Calculated properties

[r2SCAN meta-GGA] monoclinic HfO2 [P21/c, #14], defect pair of a nitrogen dopant on an oxygen site and a carbon dopant on an oxygen site, charge state +1, at the O site coordinated by 3 Hf at 2.04–2.14 Å (remark: such values missed their lab check, which had only other elements; the frozen core may make Hf's shifts 10 to 20% too large): defect-induced change in the 4f binding energy of one hafnium atom 2.0 Å from the center of the defect (initial-state model, relative to the perfect crystal) = -0.11 eV, defect-induced change in the 4f binding energy of one hafnium atom 2.6 Å from the center of the defect (initial-state model, relative to the perfect crystal) = 0.25 eV, defect-induced change in the 4f binding energy of one hafnium atom 2.7 Å from the center of the defect (initial-state model, relative to the perfect crystal) = 0.42 eV, defect-induced change in the 4f binding energy of one hafnium atom 3.1 Å from the center of the defect (initial-state model, relative to the perfect crystal) = 0.26 eV, defect-induced change in the 4f binding energy of one hafnium atom 3.6 Å from the center of the defect (initial-state model, relative to the perfect crystal) = 0.48 eV